Simulation summary

We ran HISS on BaCaO2 [P63/mmc, hexagonal] and found that its elastic Debye temperature θ_D is 408.8 K.